DFT results

formula	functional	remark	result
La3Pt on amorphous Al2O3	DFT-r2SCAN	a learned potential made the glass; this method failed a lab check: effective work function on HfO₂	metal gate effective work function 3.41 eV
Ir3Zr on amorphous Al2O3	DFT-r2SCAN	a learned potential made the glass; this method failed a lab check: effective work function on HfO₂	metal gate effective work function 4.34 eV
HfSi on amorphous ZrO2	DFT-r2SCAN	a learned potential made the glass; this method failed a lab check: effective work function on HfO₂	metal gate effective work function 3.79 eV
Pd3Al/Al2O3	DFT-r2SCAN	a learned potential made the glass; this method failed a lab check: effective work function on HfO₂	metal gate effective work function 4.71 eV
IrSb/HfO2	DFT-r2SCAN	a learned potential made the glass; this method failed a lab check: effective work function on HfO₂	metal gate effective work function 4.78 eV
NiTl/HfO2	DFT-r2SCAN	a learned potential made the glass; this method failed a lab check: effective work function on HfO₂	metal gate effective work function 3.96 eV
NiPt/HfSiO4	DFT-r2SCAN	a learned potential made the glass; this method failed a lab check: effective work function on HfO₂	metal gate effective work function 5.18 eV
AgRu/HfO2	DFT-r2SCAN	a learned potential made the glass; this method failed a lab check: effective work function on HfO₂	metal gate effective work function 4.05 eV
Ba3Co/SiO2	DFT-r2SCAN	a learned potential made the glass	metal gate effective work function 2.94 eV; work function of the separated electrode 2.29 eV
Ru/HfSiO4	DFT-r2SCAN	a learned potential made the glass; this method failed a lab check: effective work function on HfO₂	metal gate effective work function 4.63 eV
Hf3Be on amorphous ZrO2	DFT-r2SCAN	a learned potential made the glass; this method failed a lab check: effective work function on HfO₂	metal gate effective work function 3.68 eV
HfSi3 on amorphous ZrO2	DFT-r2SCAN	a learned potential made the glass; this method failed a lab check: effective work function on HfO₂	metal gate effective work function 3.92 eV
Pt3Re/Al2O3	DFT-r2SCAN	a learned potential made the glass; this method failed a lab check: effective work function on HfO₂	metal gate effective work function 5.26 eV
CuSn on amorphous HfO2	DFT-r2SCAN	a learned potential made the glass; this method failed a lab check: effective work function on HfO₂	metal gate effective work function 4.31 eV
Mg3Pt/ZrO2	DFT-r2SCAN	a learned potential made the glass; this method failed a lab check: effective work function on HfO₂	metal gate effective work function 3.52 eV
Au3Ti on amorphous HfO2	DFT-r2SCAN	a learned potential made the glass; this method failed a lab check: effective work function on HfO₂	metal gate effective work function 3.98 eV
Sr3Ir/Al2O3	DFT-r2SCAN	a learned potential made the glass; this method failed a lab check: effective work function on HfO₂	metal gate effective work function 3.26 eV
CaTa/ZrO2	DFT-r2SCAN	a learned potential made the glass; this method failed a lab check: effective work function on HfO₂	metal gate effective work function 3.56 eV
IrPt/HfSiO4	DFT-r2SCAN	a learned potential made the glass; this method failed a lab check: effective work function on HfO₂	metal gate effective work function 5.34 eV
PtSi3 on amorphous HfO2	DFT-r2SCAN	a learned potential made the glass; this method failed a lab check: effective work function on HfO₂	metal gate effective work function 3.80 eV
AlY/HfO2	DFT-r2SCAN	a learned potential made the glass; this method failed a lab check: effective work function on HfO₂	metal gate effective work function 3.37 eV
InPt on amorphous Al2O3	DFT-r2SCAN	a learned potential made the glass; this method failed a lab check: effective work function on HfO₂	metal gate effective work function 4.26 eV
Ca3Au/HfO2	DFT-r2SCAN	a learned potential made the glass; this method failed a lab check: effective work function on HfO₂	metal gate effective work function 3.27 eV